We ran HSE06 on an O vacancy close to the interface of polar 4H-SiC surfaces with nitrided SiO2 (nitrided SiO2/4H-SiC(000-1) interface 2 (C face), 4.3 Å into the a-SiO2, site coordinated by 2 Si) (remark: one site in one model; not converged with the cell's size; this method missed its lab check) and found that its effective correlation energy U (negative for negative-U behavior), charge state +1 is -1.57 eV.

When O interstitial in 1:2:1 (In:Ga:Zn) amorphous In-Ga-Zn oxide (site that forms a peroxide in charge state 0, with one O bonded to Zn at 2.03 Å and In at 2.17 Å and the other to In at 2.18, 2.25 and 2.52 Å) is calculated with HSE06 (remark: a learned potential made the glass; not checked against measurements, and a related check on crystals missed; a single hole may be bound too weakly; one site in one model), the correlation energy U including structural relaxation is -0.50 eV.

We ran r2SCAN on interstitial H near the interfaces of the HfO2/SiO2 stack on Si(001) (d = 6.5 Å into Si from interface 1, upper SiO2/Si(001) face, 2-fold Si coordination for q = +1, 1-fold for q = -1) (remark: one site in one model; its depth differs with its charge; the same calculation in HSE06 missed its lab check) and found that its effective correlation energy U (negative for negative-U behavior), charge state 0 is -0.07 eV.

We ran DD-PBE0 on oxygen interstitial in a-InGaZnO4 (at a site where it rests at charge 0 as a peroxide ion, with O bonded to Ga at 1.96 Å, Zn at 2.07 Å, In at 2.38 Å, and O bonded to Ga at 2.05 Å, Ga at 2.12 Å, In at 2.38 Å) (remark: a learned potential made the glass; not checked against measurements, and a related check on crystals missed; a single hole may be bound too weakly; one site in one model; includes a lasting rearrangement of the glass) and found that its correlation energy U including structural relaxation is -0.92 eV.

We ran HISS on O interstitial in 2:1:2 (In:Ga:Zn) amorphous In-Ga-Zn oxide (peroxo site, q = 0 geometry: d(O–Ga) = 2.05 Å, d(O–In) = 2.24 Å, d(O′–Ga) = 1.91 Å, d(O′–In) = 2.21 Å) (remark: a learned potential made the glass; not checked against measurements, and a related check on crystals missed; a single hole may be bound too weakly; one site in one model) and found that its correlation energy U including structural relaxation is -0.63 eV.

We ran HSE06 on an interstitial O2 molecule in 1:3:6 amorphous In-Ga-Zn oxide (ratio In:Ga:Zn) (void-adjacent site where it sits as triplet O2 in charge state 0, neither O bonded to a metal) (remark: a learned potential made the glass; not checked against measurements, and a related check on crystals missed; one site in one model) and found that its correlation energy U including structural relaxation is -0.41 eV.

When oxygen interstitial close to the amorphous HfO2/amorphous InGaZnO4 interface (0.5 Å into the amorphous HfO2 from interface 1, bonded to 1 O + 1 Zn at charge +2, bonded to 1 Hf + 1 In + 1 Zn at charge -2) is calculated with r2SCAN (remark: one site in one model; includes a wider rearrangement of the stack; the defect moves or rebonds away from this site; not converged with the cell's size; its depth differs with its charge; the same calculation in HSE06 missed its lab check), the effective correlation energy U (negative for negative-U behavior), charge state -1 is -0.90 eV.

When interstitial H near the interface of pseudomorphic Si0.5Ge0.5 on Si(001) (1.4 Å into the Si0.5Ge0.5 from interface 1, bonded to 1 Ge + 1 Si at charge +1, bonded to 1 Si at charge -1) is calculated with HSE06 (remark: one site in one model; its depth differs with its charge; this method missed its lab check), the effective correlation energy U (negative for negative-U behavior), charge state 0 is -0.53 eV.

We ran HSE06 (relaxed in HSE06) on self-trapped holes (a peroxide at charge +2) in amorphous In-Ga-Zn oxide (In:Ga:Zn = 3:1:1) (on atoms within a few Å of an O site at the top of the valence band, originally bonded to Zn at 1.93 Å, In at 2.15 Å, In at 2.22 Å, In at 2.26 Å) (remark: a learned potential made the glass; not checked against measurements, and a related check on crystals missed; one site in one model; includes a lasting rearrangement of the glass) and found that its correlation energy U including structural relaxation is -0.99 eV.

When STHs (O-O peroxide defect, q = +2) in a-In-Ga-O (In/Ga = 1/2) (on atoms within a few angstroms of one oxygen site at the valence band top, originally bonded to gallium atoms at 1.84, 1.88 and 1.96 Å) is calculated with DD-PBE0 (remark: a learned potential made the glass; not checked against measurements, and a related check on crystals missed; a single hole may be bound too weakly; one site in one model), the correlation energy U including structural relaxation is -0.89 eV.

We ran r2SCAN on self-trapped holes (a peroxide at charge +2) in amorphous In-Ga oxide (In:Ga = 2:1) (on atoms within a few Å of an O site at the top of the valence band, originally bonded to In at 2.02 Å, In at 2.07 Å, In at 2.14 Å) (remark: a learned potential made the glass; not checked against measurements, and a related check on crystals missed; a single hole may be bound too weakly; one site in one model) and found that its correlation energy U including structural relaxation is -0.30 eV.

When O-vacancy defect near the interface of an amorphous SiO2 film on amorphous InGaZnO4 (model #2) (at a depth of 3.0 Å in amorphous SiO2 from interface 2, 2-fold coordinated by Si) is calculated with TASK (remark: one site in one model; a nearby site is lower; a lower state of another sort isn't counted; the same calculation in HSE06 missed its lab check), the effective correlation energy U (negative for negative-U behavior), charge state +1 is -1.40 eV.

When a vacant Si site near the boundary between HfO2 and a Si(001) substrate (HfO2/Si(001) interface 1 at the upper face of the Si, 8.5 Å deep in Si, site with Si coordination number 4) is calculated with r2SCAN (remark: one site in one model; the defect moves or rebonds away from this site; not converged with the cell's size; the same calculation in HSE06 missed its lab check), the effective correlation energy U (negative for negative-U behavior), charge state 0 is 0.37 eV, the effective correlation energy U (negative for negative-U behavior), charge state -1 is 0.36 eV and the effective correlation energy U (negative for negative-U behavior), charge state -2 is 0.71 eV.

We ran HSE06 on interstitial H near the interface of amorphous HfO2 on amorphous SiO2 (2.3 Å into the amorphous SiO2 from interface 2, bonded to 1 O at charge +1, bonded to 1 Si at charge -1) (remark: one site in one model; includes a wider rearrangement of the stack; the H stays a proton, with its electrons on the stack's own atoms; not converged with the cell's size; its depth differs with its charge; this method missed its lab check) and found that its effective correlation energy U (negative for negative-U behavior), charge state 0 is -2.77 eV.

When hydrogen interstitial close to the amorphous Al2O3/amorphous InGa3Zn2O8 interface (3.0 Å from interface 2 in a-InGa3Zn2O8, bonded to 1 O for q = +1 and to 1 Ga + 1 In for q = -1) is calculated with r2SCAN (remark: one site in one model; not converged with the cell's size; its depth differs with its charge; the same calculation in HSE06 missed its lab check), the effective correlation energy U (negative for negative-U behavior), charge state 0 is -5.23 eV.

When an interstitial O2 molecule in 2:1:1 amorphous In-Ga-Zn oxide (ratio In:Ga:Zn) (void-adjacent site where it sits as triplet O2 in charge state 0, neither O bonded to a metal) is calculated with r2SCAN (remark: a learned potential made the glass; not checked against measurements, and a related check on crystals missed; one site in one model; in a larger cell the conduction band may take its electrons), the correlation energy U including structural relaxation is 0.53 eV.

We ran HISS on O interstitial in 10:1:1 (In:Ga:Zn) amorphous In-Ga-Zn oxide (site geometry at q = 0: peroxide, O(1)–In 2.12 Å, O(1)–Ga 2.15 Å, O(2)–In 2.17, 2.18 Å) (remark: a learned potential made the glass; not checked against measurements, and a related check on crystals missed; a single hole may be bound too weakly; one site in one model; a lower form of another sort isn't counted) and found that its correlation energy U including structural relaxation is -0.54 eV.

When N_O in amorphous In-Ga-Zn-O (In:Ga:Zn = 2:1:3) (O site originally coordinated by Ga (1.78 Å) and two Zn (1.88 and 1.97 Å)) is calculated with r2SCAN (remark: a learned potential made the glass; not checked against measurements, and a related check on crystals missed; a single hole may be bound too weakly; one site in one model), the correlation energy U including structural relaxation is 0.51 eV.

When a Si DB backed by three Si atoms near the Si(001)/SiO2 interface (depth in Si = 0.8 Å, relative to interface 2) is calculated with HSE06 (remark: one site in one model; this method failed its lab check), the effective correlation energy U (negative for negative-U behavior), charge state 0 is 0.94 eV.

When interstitial H near the Si0.75Ge0.25/Si(001) interface, with the Si0.75Ge0.25 pseudomorphic (1.3 Å into Si, measured from interface 1, 2 Si bonds (q = +1), 1 Si bonds (q = -1)) is calculated with HISS (remark: one site in one model; the same calculation in HSE06 missed its lab check), the effective correlation energy U (negative for negative-U behavior), charge state 0 is -0.26 eV.

When a Si dangling bond (backed by two Si and one Ge) near the interface of HfO2/SiO2 on Si0.5Ge0.5(001) strained to Si (0.6 Å into the Si0.5Ge0.5 from interface 1, the upper (001) face of Si0.5Ge0.5 against SiO2) is calculated with HISS (remark: one site in one model; the same calculation in HSE06 failed its lab check on Si and SiC), the effective correlation energy U (negative for negative-U behavior), charge state 0 is 0.83 eV.

When an O vacancy near the interface of orthorhombic Hf0.5Zr0.5O2(100) on amorphous SiO2 (3.3 Å into the amorphous SiO2 from interface 2, at a site bonded to 2 Si) is calculated with HSE06 (remark: one site in one model; this method missed its lab check), the effective correlation energy U (negative for negative-U behavior), charge state +1 is -1.39 eV.

When an O vacancy near the interface of Hf0.5Zr0.5O2/SiO2 on Si(001) (0.9 Å into the amorphous Hf0.5Zr0.5O2 from interface 3, the second interface of SiO2 with Hf0.5Zr0.5O2, at a site bonded to 1 Si + 2 Zr) is calculated with TASK (remark: one site in one model; includes a wider rearrangement of the stack; not converged with the cell's size; a lower structure may be missing; the same calculation in HSE06 missed its lab check), the effective correlation energy U (negative for negative-U behavior), charge state +1 is -1.95 eV.

When N_O in amorphous In-Ga-Zn-O (In:Ga:Zn = 2:3:1) (O site with bonds of 1.86 Å to Ga, 2.05 Å to Zn, and 2.10 and 2.30 Å to In before substitution) is calculated with HSE06 (remark: a learned potential made the glass; not checked against measurements, and a related check on crystals missed; a single hole may be bound too weakly; one site in one model), the correlation energy U including structural relaxation is -1.05 eV.

We ran DD-PBE0 on O interstitial in 5:1:6 (In:Ga:Zn) amorphous In-Ga-Zn oxide (at a site where it rests at charge 0 as a peroxide ion, with O bonded to In at 2.24 Å, In at 2.31 Å, Zn at 2.42 Å, and O bonded to In at 2.20 Å, In at 2.31 Å, In at 2.35 Å) (remark: a learned potential made the glass; not checked against measurements, and a related check on crystals missed; a single hole may be bound too weakly; one site in one model) and found that its correlation energy U including structural relaxation is -1.25 eV.

We ran DD-PBE0 on O_i in a-In-Zn-O (In:Zn = 5:1) (at a site where it rests at charge 0 as a peroxide ion, with O bonded to In at 2.31 Å, In at 2.36 Å, In at 2.42 Å, and O bonded to Zn at 2.06 Å, In at 2.20 Å, In at 2.39 Å) (remark: a learned potential made the glass; not checked against measurements, and a related check on crystals missed; a single hole may be bound too weakly; one site in one model; a lower form of another sort isn't counted) and found that its correlation energy U including structural relaxation is -1.29 eV.

We ran HSE06 (relaxed in HSE06) on O_i in a-In-Ga-O (In:Ga = 1:5) (site where the 0 charge state forms a peroxide anion, each O coordinated to two Ga, at 1.91 and 2.07 Å for one O and 1.98 and 2.29 Å for the other) (remark: a learned potential made the glass; not checked against measurements, and a related check on crystals missed; one site in one model) and found that its correlation energy U including structural relaxation is -0.55 eV.

When O_i in a-In-Zn-O (In:Zn = 2:1) (at a site where it rests at charge 0 as a peroxide ion, with O bonded to In at 2.26 Å, In at 2.31 Å, In at 2.34 Å, and O bonded to In at 2.22 Å, In at 2.33 Å, Zn at 2.47 Å) is calculated with HSE06 (remark: a learned potential made the glass; not checked against measurements, and a related check on crystals missed; a single hole may be bound too weakly; one site in one model), the correlation energy U including structural relaxation is -0.82 eV.

When a regular O atom (as a self-trapping site) near the interface of amorphous HfO2 on amorphous In3GaZn2O8 (at a depth of 6.2 Å in amorphous HfO2 from interface 2, 2-fold coordinated by Hf) is calculated with HSE06 (remark: one site in one model; this method missed its lab check), the effective correlation energy U (negative for negative-U behavior), charge state +1 is -0.46 eV.

When an N vacancy close to the Si3N4/GaN interface for the two polar orientations of GaN (a-Si3N4/GaN(000-1) N-face, interface 2, 5.3 Å into the a-Si3N4, site bonded to 3 Si) is calculated with HISS (remark: one site in one model; includes a wider rearrangement of the stack; the defect moves or rebonds away from this site; the same calculation in HSE06 missed its lab check), the effective correlation energy U (negative for negative-U behavior), charge state +1 is 1.26 eV and the effective correlation energy U (negative for negative-U behavior), charge state 0 is 0.39 eV.

When amorphous In-Zn-O (In:Zn = 1:2) containing one interstitial O2 molecule (at a site beside a void where it rests at charge 0 as a triplet O2 molecule, with O bonded to In at 2.52 Å, In at 2.55 Å, and O bonded to Zn at 2.49 Å) is calculated with HISS (remark: a learned potential made the glass; not checked against measurements, and a related check on crystals missed; one site in one model; includes a lasting rearrangement of the glass), the correlation energy U including structural relaxation is -0.01 eV.

When O interstitial in 1:4:1 (In:Ga:Zn) amorphous In-Ga-Zn oxide (site geometry at q = 0: peroxide, O(1)–Ga 1.90 Å, O(1)–Zn 2.00 Å, O(2)–Ga 2.00, 2.18 Å) is calculated with HSE06 (remark: a learned potential made the glass; not checked against measurements, and a related check on crystals missed; a single hole may be bound too weakly; one site in one model), the correlation energy U including structural relaxation is 0.09 eV.